DFT results

formula; symmetry; theory; volume [Å³ per atom]
Cd1 Sb2 Sn1; I-42d; GGA-PBEsol; 34.3